Relaxed structures from a DFT study of interstitial H at the Ga core of the 30° Shockley partial in GaSb (F-43m)

They can include metastable forms and reference structures, such as a clean host or a free molecule. Learned potentials proposed many of the starting structures, and made any amorphous part.

The defect in the dipole's cell (Ga288HSb288, charge +1), relaxed in r2SCAN:
577
Lattice="23.1983 -21.2788 1.0439 21.9976 21.2788 -0.9209 0 0 17.3492" pbc="T T T"
Sb 13.517 10.177 -0.384
Ga 31.074 11.067 -0.315
Sb 18.605 6.637 -0.196
Sb 26.126 6.626 -0.162
Ga 21.114 7.512 -0.161
Ga 28.619 7.509 -0.219
Sb 21.086 10.167 -0.176
Sb 28.591 10.159 -0.227
Ga 23.592 11.047 -0.171
Ga 16.043 11.05 -0.248
Sb 16.072 13.716 -0.219
Ga 26.093 14.588 -0.165
Sb 23.704 3.084 -0.075
Ga 18.671 3.984 -0.124
Ga 26.193 3.974 -0.099
Sb 23.593 13.703 -0.133
Ga 18.595 14.594 -0.144
Sb 26.121 17.243 -0.086
Sb 18.66 17.253 -0.056
Ga 21.183 18.154 -0.028
Ga 16.462 0.45 0.06
Ga 23.827 0.433 0.055
Sb 14.02 -0.483 0.15
Ga 14.037 -3.145 0.304
Ga 29.049 -3.114 0.284
Sb 31.688 -7.515 0.443
Ga 11.61 -6.827 0.499
Ga 34.21 -6.591 0.549
Sb 11.629 -4.214 0.508
Sb 34.237 -3.903 0.478
Sb 9.079 -7.581 0.639
Ga 6.609 -3.131 0.771
Ga 36.788 -3.038 0.931
Sb 6.652 -0.454 0.933
Ga 4.217 0.48 1.044
Sb 44.601 -0.459 1.178
Ga 42.129 0.449 1.245
Sb 4.569 3.12 1.304
Sb 36.936 -0.392 1.402
Ga 7.124 3.986 1.375
Sb 7.18 6.647 1.48
Ga 37.323 4.065 1.619
Sb 37.356 6.7 1.655
Ga 9.717 7.494 1.694
Sb 12.361 3.043 1.832
Sb 34.84 3.219 1.832
Ga 32.359 7.564 1.794
Sb 32.342 10.203 1.822
Ga 12.257 11.087 1.759
Sb 14.812 6.634 1.865
Sb 29.883 6.64 1.939
Sb 17.312 10.175 1.935
Sb 10.369 -0.675 2.003
Ga 14.867 3.975 1.95
Ga 29.936 3.988 2.02
Sb 22.372 6.625 2.017
Ga 17.329 7.516 1.957
Ga 24.872 7.507 2.007
Sb 24.841 10.159 1.994
Ga 27.338 11.039 1.951
Ga 19.827 11.052 1.99
Sb 19.841 13.71 2.028
Sb 27.331 13.689 1.984
Ga 22.352 14.596 2.046
Sb 19.94 3.091 2.069
Sb 27.455 3.089 2.072
Ga 22.44 3.973 2.081
Sb 22.403 17.252 2.133
Ga 24.91 18.151 2.111
Sb 25.108 -0.459 2.225
Sb 32.522 -0.442 2.167
Ga 20.096 0.443 2.244
Ga 27.587 0.437 2.203
Ga 22.77 -17.265 2.345
Sb 17.61 -0.45 2.29
Ga 12.737 0.436 2.263
Sb 20.266 -18.165 2.377
Sb 22.835 -14.61 2.427
Ga 25.346 -13.727 2.441
Ga 22.827 -6.643 2.443
Sb 22.764 -3.99 2.374
Ga 17.754 -3.103 2.396
Ga 25.264 -3.11 2.383
Ga 17.852 -13.704 2.491
Sb 17.853 -11.056 2.519
Sb 25.367 -11.07 2.474
Ga 20.352 -10.176 2.472
Ga 27.882 -10.193 2.523
Sb 20.327 -7.524 2.457
Sb 27.872 -7.534 2.498
Ga 15.315 -6.661 2.535
Sb 15.273 -4.008 2.482
Sb 30.342 -3.99 2.492
Ga 30.387 -6.651 2.584
Ga 10.338 -3.264 2.614
Ga 32.847 -3.066 2.553
Sb 32.941 -11.104 2.69
Ga 12.85 -10.22 2.658
Sb 12.835 -7.578 2.691
Ga 34.817 0.708 2.665
Sb 35.48 -7.512 2.751
Ga 7.825 -6.713 2.824
Sb 7.842 -4.071 2.885
Ga 38.012 -6.66 2.983
Ga 8.113 0.451 2.992
Sb 38.07 -3.997 3.072
Ga 40.619 -3.127 3.166
Sb 3.054 -0.46 3.217
Ga 0.583 0.456 3.282
Sb 40.894 -0.472 3.395
Ga 38.43 0.398 3.496
Sb 8.434 3.066 3.53
Sb 38.545 3.088 3.726
Ga 36.112 7.566 3.842
Ga 11 3.881 3.924
Sb 10.996 6.571 3.896
Ga 33.622 4.178 3.984
Sb 33.59 6.783 3.975
Ga 13.516 7.496 4.008
Sb 13.518 10.175 3.955
Ga 31.092 11.057 4.016
Sb 18.598 6.63 4.143
Ga 28.629 7.523 4.113
Sb 28.596 10.172 4.108
Ga 16.04 11.057 4.091
Sb 16.062 13.724 4.122
Sb 16.151 3.09 4.163
Sb 31.207 3.096 4.163
Ga 18.665 3.974 4.217
Ga 26.196 3.975 4.234
Sb 26.137 6.628 4.172
Ga 21.108 7.509 4.177
Sb 21.086 10.166 4.16
Ga 23.593 11.05 4.166
Sb 23.604 13.707 4.202
Ga 18.586 14.594 4.2
Ga 26.107 14.595 4.17
Sb 26.157 17.254 4.247
Ga 31.27 0.417 4.333
Sb 23.708 3.088 4.26
Sb 18.644 17.252 4.294
Ga 21.163 18.152 4.316
Sb 21.385 -0.451 4.404
Sb 28.804 -0.457 4.405
Ga 16.294 0.445 4.429
Ga 23.866 0.438 4.386
Sb 24.002 -18.161 4.507
Ga 26.524 -17.262 4.524
Ga 21.506 -3.103 4.533
Sb 13.793 -0.477 4.545
Ga 19.028 -17.268 4.565
Sb 19.086 -14.611 4.64
Sb 26.596 -14.606 4.613
Ga 21.586 -13.723 4.605
Sb 21.599 -11.066 4.638
Ga 24.106 -10.185 4.638
Sb 24.086 -7.529 4.621
Ga 19.076 -6.644 4.627
Sb 19.017 -3.992 4.563
Sb 26.537 -3.999 4.573
Ga 14.011 -3.126 4.645
Ga 29.04 -3.102 4.62
Ga 29.12 -13.728 4.681
Sb 29.156 -11.064 4.705
Ga 16.606 -10.179 4.698
Sb 16.583 -7.531 4.689
Ga 26.596 -6.654 4.651
Sb 14.12 -11.082 4.792
Ga 31.682 -10.185 4.83
Sb 31.697 -7.507 4.776
Ga 11.547 -6.651 4.845
Sb 34.247 -3.884 4.779
Ga 34.216 -6.572 4.875
Sb 11.524 -3.981 4.86
Sb 9.072 -7.574 4.974
Ga 6.669 -3.143 5.102
Ga 36.819 -3.081 5.241
Sb 6.919 -0.478 5.209
Ga 34.904 0.701 5.179
Ga 4.42 0.452 5.335
Sb 44.518 -0.459 5.548
Ga 42.045 0.451 5.624
Sb 4.597 3.11 5.63
Sb 37.189 -0.462 5.678
Ga 7.139 3.978 5.693
Sb 7.192 6.643 5.804
Ga 37.349 4.069 5.907
Sb 37.367 6.703 5.985
Ga 9.724 7.495 6.024
Sb 34.879 3.204 6.064
Ga 12.255 11.094 6.094
Sb 12.322 3.024 6.189
Sb 14.799 6.617 6.208
Ga 32.348 7.587 6.172
Sb 32.338 10.219 6.181
Ga 14.847 3.951 6.296
Ga 29.929 3.993 6.303
Sb 29.878 6.646 6.275
Ga 17.32 7.505 6.295
Ga 24.874 7.506 6.339
Sb 17.309 10.167 6.269
Sb 24.84 10.158 6.33
Ga 19.826 11.045 6.326
Ga 27.337 11.036 6.289
Sb 27.325 13.685 6.328
Sb 32.753 -0.379 6.42
Sb 19.946 3.092 6.405
Sb 27.451 3.091 6.409
Ga 22.445 3.974 6.417
Sb 22.375 6.627 6.352
Sb 19.846 13.704 6.36
Ga 22.356 14.594 6.378
Ga 24.92 18.157 6.435
Ga 20.12 0.444 6.545
Sb 22.413 17.251 6.46
Sb 17.642 -0.454 6.563
Sb 25.094 -0.458 6.584
Ga 27.568 0.439 6.559
Sb 20.254 -18.163 6.718
Ga 22.762 -17.263 6.687
Sb 22.764 -3.989 6.717
Ga 17.756 -3.106 6.721
Ga 25.263 -3.109 6.721
Sb 22.83 -14.607 6.767
Ga 17.86 -13.7 6.822
Ga 25.34 -13.717 6.78
Sb 25.37 -11.06 6.811
Ga 20.354 -10.173 6.812
Sb 20.326 -7.522 6.8
Sb 27.885 -7.52 6.833
Ga 22.827 -6.643 6.784
Sb 15.277 -4.011 6.802
Sb 30.374 -3.961 6.814
Ga 12.57 0.42 6.764
Sb 17.857 -11.053 6.858
Ga 27.887 -10.181 6.861
Ga 15.321 -6.663 6.86
Ga 30.404 -6.628 6.913
Ga 32.885 -3.016 6.858
Sb 32.944 -11.103 7.024
Ga 12.85 -10.219 6.959
Sb 12.839 -7.581 6.956
Sb 35.473 -7.504 7.085
Ga 10.307 -3.259 7.139
Ga 7.819 -6.724 7.168
Ga 38.004 -6.656 7.332
Sb 7.818 -4.085 7.259
Sb 38.052 -3.992 7.43
Ga 40.596 -3.117 7.515
Sb 3.111 -0.452 7.477
Ga 7.939 0.477 7.498
Ga 0.637 0.457 7.558
Sb 10.291 -0.668 7.752
Sb 40.786 -0.454 7.786
Ga 38.311 0.489 7.91
Sb 8.395 3.089 7.886
Sb 38.521 3.146 8.069
Sb 10.985 6.579 8.237
Ga 36.113 7.573 8.173
Ga 10.978 3.893 8.274
Ga 33.631 4.035 8.265
Sb 33.624 6.685 8.292
Ga 13.509 7.5 8.345
Sb 13.517 10.178 8.289
Ga 28.619 7.512 8.449
Sb 28.59 10.161 8.447
Ga 16.043 11.05 8.427
Ga 31.072 11.072 8.357
Ga 31.397 0.488 8.545
Sb 16.17 3.087 8.499
Sb 31.175 3.13 8.479
Sb 18.605 6.638 8.479
Sb 26.127 6.626 8.512
Ga 21.114 7.513 8.514
Sb 21.086 10.168 8.499
Ga 23.592 11.048 8.504
Sb 16.072 13.715 8.454
Sb 23.593 13.704 8.542
Ga 18.595 14.593 8.53
Ga 26.093 14.588 8.51
Sb 23.706 3.086 8.6
Ga 18.671 3.985 8.551
Ga 26.197 3.975 8.57
Sb 26.121 17.244 8.589
Sb 18.661 17.251 8.618
Ga 21.184 18.153 8.646
Sb 28.911 -0.446 8.696
Ga 23.829 0.434 8.733
Ga 16.461 0.45 8.736
Sb 24.014 -18.16 8.835
Ga 26.535 -17.264 8.849
Sb 14.019 -0.482 8.825
Sb 21.341 -0.45 8.752
Ga 19.028 -17.262 8.907
Sb 26.602 -14.607 8.941
Ga 21.586 -13.72 8.944
Sb 19.003 -3.987 8.903
Sb 26.552 -3.987 8.906
Ga 21.496 -3.101 8.871
Ga 29.06 -3.097 8.94
Sb 19.084 -14.606 8.979
Ga 29.128 -13.738 9.011
Sb 21.605 -11.064 8.975
Sb 29.158 -11.07 9.039
Ga 16.596 -10.181 9.036
Ga 24.111 -10.18 8.977
Sb 16.568 -7.53 9.03
Sb 24.097 -7.524 8.957
Ga 19.063 -6.641 8.966
Ga 26.607 -6.645 8.984
Ga 14.037 -3.144 8.979
Sb 14.098 -11.059 9.129
Sb 31.692 -7.507 9.111
Sb 34.227 -3.883 9.111
Ga 31.681 -10.187 9.164
Ga 11.61 -6.826 9.174
Ga 34.21 -6.573 9.214
Sb 11.628 -4.213 9.183
Sb 9.078 -7.578 9.313
Ga 6.609 -3.132 9.446
Ga 36.776 -3.056 9.592
Sb 6.651 -0.454 9.608
Ga 4.216 0.48 9.72
Sb 44.606 -0.459 9.852
Ga 42.136 0.45 9.91
Sb 36.986 -0.407 10.048
Sb 4.569 3.12 9.979
Ga 7.124 3.986 10.049
Sb 7.18 6.648 10.154
Ga 37.334 4.067 10.277
Sb 37.361 6.703 10.323
Ga 9.717 7.495 10.368
Ga 12.255 11.09 10.431
Sb 12.361 3.044 10.507
Sb 34.835 3.264 10.464
Sb 14.812 6.635 10.539
Ga 32.357 7.577 10.462
Sb 32.341 10.213 10.496
Ga 14.866 3.975 10.625
Sb 29.885 6.648 10.609
Ga 17.329 7.516 10.632
Sb 17.311 10.175 10.61
Ga 27.339 11.039 10.625
Sb 10.368 -0.675 10.678
Sb 19.941 3.092 10.743
Sb 27.461 3.092 10.743
Ga 29.937 3.996 10.665
Sb 22.372 6.626 10.691
Ga 24.872 7.507 10.681
Sb 24.841 10.159 10.669
Ga 19.827 11.053 10.665
Sb 19.841 13.711 10.703
Sb 27.332 13.689 10.659
Ga 22.352 14.596 10.721
Sb 32.537 -0.449 10.788
Ga 27.624 0.44 10.848
Ga 22.441 3.974 10.754
Sb 22.403 17.253 10.809
Ga 24.91 18.151 10.786
Sb 25.135 -0.454 10.893
Ga 12.736 0.437 10.938
Ga 20.095 0.444 10.919
Sb 20.269 -18.164 11.048
Ga 22.773 -17.264 11.019
Sb 22.77 -3.986 11.048
Sb 17.61 -0.449 10.965
Sb 22.836 -14.609 11.101
Ga 25.347 -13.725 11.115
Sb 25.37 -11.067 11.148
Ga 20.355 -10.173 11.146
Sb 20.33 -7.521 11.131
Ga 22.831 -6.64 11.116
Ga 17.754 -3.102 11.071
Ga 25.272 -3.105 11.052
Ga 34.833 0.723 11.144
Ga 17.857 -13.701 11.163
Sb 17.856 -11.053 11.192
Ga 27.885 -10.19 11.196
Sb 27.877 -7.529 11.17
Ga 15.315 -6.659 11.209
Sb 15.274 -4.006 11.157
Sb 30.348 -3.984 11.153
Ga 32.859 -3.073 11.209
Ga 12.851 -10.216 11.331
Ga 30.393 -6.648 11.253
Ga 10.338 -3.264 11.289
Sb 32.941 -11.103 11.362
Sb 12.836 -7.575 11.366
Sb 35.477 -7.506 11.418
Ga 7.825 -6.713 11.5
Sb 7.842 -4.071 11.561
Ga 38.012 -6.663 11.656
Sb 38.068 -3.999 11.736
Ga 8.112 0.451 11.667
Ga 40.619 -3.13 11.84
Sb 3.053 -0.46 11.893
Ga 0.581 0.456 11.959
Sb 40.913 -0.475 12.067
Ga 38.456 0.398 12.155
Sb 8.434 3.066 12.204
Sb 38.546 3.091 12.394
Ga 36.119 7.571 12.511
Ga 11 3.881 12.599
Ga 33.635 4.2 12.639
Sb 10.995 6.572 12.57
Sb 33.593 6.801 12.642
Sb 13.517 10.177 12.628
Ga 13.515 7.497 12.681
Ga 31.092 11.057 12.694
Sb 16.151 3.09 12.837
Sb 31.21 3.146 12.833
Sb 18.598 6.63 12.817
Sb 26.138 6.628 12.846
Ga 28.63 7.521 12.786
Sb 21.086 10.166 12.835
Sb 28.597 10.17 12.784
Ga 23.593 11.05 12.841
Ga 16.04 11.057 12.766
Sb 16.061 13.725 12.798
Ga 26.108 14.595 12.846
Ga 31.276 0.488 12.902
Sb 23.71 3.088 12.933
Ga 18.665 3.974 12.892
Ga 26.198 3.976 12.904
Ga 21.108 7.51 12.852
Sb 23.604 13.707 12.877
Ga 18.586 14.595 12.875
Sb 26.158 17.253 12.923
Ga 23.876 0.438 13.05
Sb 18.641 17.254 12.971
Ga 21.161 18.152 12.992
Sb 21.392 -0.45 13.073
Sb 28.826 -0.452 13.075
Ga 16.293 0.445 13.104
Sb 24.001 -18.16 13.182
Ga 19.034 -17.267 13.237
Ga 26.524 -17.262 13.199
Sb 19.019 -3.991 13.237
Sb 26.543 -3.993 13.247
Ga 21.509 -3.102 13.206
Sb 13.793 -0.477 13.219
Sb 19.087 -14.61 13.313
Sb 26.596 -14.606 13.288
Ga 21.589 -13.722 13.279
Sb 21.601 -11.064 13.312
Ga 24.108 -10.183 13.312
Sb 24.089 -7.526 13.295
Ga 26.6 -6.651 13.323
Ga 19.078 -6.642 13.301
Ga 14.01 -3.126 13.32
Ga 29.051 -3.105 13.284
Ga 29.12 -13.729 13.356
Sb 29.156 -11.065 13.379
Ga 16.609 -10.176 13.372
Sb 16.584 -7.529 13.363
Sb 31.695 -7.51 13.448
Sb 34.245 -3.889 13.448
Sb 14.123 -11.078 13.465
Ga 31.682 -10.188 13.503
Ga 11.547 -6.651 13.521
Sb 11.524 -3.981 13.535
Ga 34.218 -6.583 13.551
Ga 35.165 0.872 13.604
Sb 9.073 -7.575 13.651
Ga 6.669 -3.144 13.777
Ga 36.818 -3.108 13.913
Sb 6.918 -0.478 13.884
Ga 4.419 0.452 14.01
Sb 44.514 -0.458 14.226
Ga 42.04 0.453 14.309
Sb 4.596 3.109 14.305
Sb 37.246 -0.49 14.362
Ga 7.139 3.978 14.368
Sb 7.192 6.642 14.479
Ga 37.361 4.076 14.582
Sb 34.872 3.242 14.743
Sb 37.369 6.709 14.658
Ga 9.723 7.494 14.699
Ga 12.255 11.09 14.769
Sb 12.322 3.025 14.863
Sb 14.799 6.617 14.882
Ga 32.352 7.578 14.852
Sb 17.308 10.167 14.944
Sb 32.34 10.213 14.858
Ga 14.847 3.951 14.97
Ga 29.92 3.994 14.991
Sb 22.375 6.626 15.026
Sb 29.878 6.646 14.953
Ga 17.32 7.506 14.97
Ga 24.874 7.505 15.014
Sb 24.84 10.157 15.005
Ga 19.826 11.045 15.001
Ga 27.338 11.034 14.965
Sb 19.845 13.704 15.035
Sb 27.326 13.683 15.003
H 34.075 0.136 15.105
Sb 19.947 3.092 15.078
Sb 27.445 3.091 15.084
Ga 22.445 3.973 15.09
Ga 22.356 14.594 15.053
Sb 22.413 17.251 15.135
Ga 24.92 18.157 15.109
Sb 17.644 -0.455 15.235
Sb 32.438 -0.521 15.152
Ga 20.122 0.443 15.215
Ga 27.568 0.441 15.227
Sb 25.094 -0.459 15.252
Sb 20.25 -18.162 15.395
Ga 22.76 -17.264 15.362
Sb 22.828 -14.609 15.442
Sb 22.764 -3.99 15.39
Ga 17.756 -3.107 15.395
Ga 25.264 -3.11 15.395
Ga 12.57 0.42 15.438
Ga 17.864 -13.699 15.497
Ga 25.339 -13.72 15.455
Sb 17.857 -11.052 15.532
Sb 25.366 -11.064 15.485
Ga 20.355 -10.173 15.487
Ga 27.883 -10.191 15.536
Sb 20.326 -7.522 15.474
Sb 27.876 -7.53 15.509
Ga 15.321 -6.664 15.534
Ga 22.827 -6.643 15.458
Sb 15.276 -4.011 15.476
Sb 30.347 -3.992 15.496
Ga 12.85 -10.222 15.634
Sb 12.839 -7.583 15.631
Ga 30.395 -6.658 15.591
Ga 32.888 -3.15 15.575
Sb 32.943 -11.104 15.699
Sb 35.473 -7.508 15.763
Ga 7.819 -6.725 15.844
Ga 10.307 -3.26 15.814
Sb 7.818 -4.086 15.934
Ga 38.003 -6.657 16.008
Sb 38.048 -3.99 16.113
Ga 40.593 -3.114 16.192
Sb 3.109 -0.452 16.153
Ga 0.635 0.457 16.236
Ga 7.94 0.478 16.173
Sb 10.292 -0.668 16.426
Sb 40.773 -0.45 16.47
Ga 38.294 0.5 16.631
Sb 8.395 3.089 16.561
Sb 38.514 3.154 16.754
Ga 10.978 3.893 16.948
Sb 10.985 6.579 16.912
Ga 36.112 7.565 16.851
Ga 33.629 4.004 16.998
Sb 33.625 6.662 16.971
Ga 13.509 7.498 17.02
Sb 16.17 3.087 17.173
Sb 31.161 3.124 17.168
Sb 21.339 -0.452 17.423
Sb 28.845 -0.465 17.395
Ga 31.302 0.488 17.351
Sb 24.012 -18.161 17.51
Ga 26.534 -17.265 17.524
Ga 21.495 -3.103 17.545
Ga 19.026 -17.261 17.586
Sb 26.601 -14.609 17.616
Ga 21.584 -13.722 17.62
Sb 24.091 -7.529 17.633
Ga 19.061 -6.643 17.641
Sb 19.002 -3.989 17.577
Sb 26.541 -3.996 17.584
Sb 19.082 -14.606 17.656
Ga 29.127 -13.741 17.686
Sb 21.602 -11.066 17.651
Sb 29.156 -11.074 17.715
Ga 16.594 -10.185 17.711
Ga 24.108 -10.184 17.652
Sb 16.566 -7.533 17.704
Ga 26.6 -6.653 17.662
Sb 14.095 -11.065 17.803
Ga 31.68 -10.193 17.841
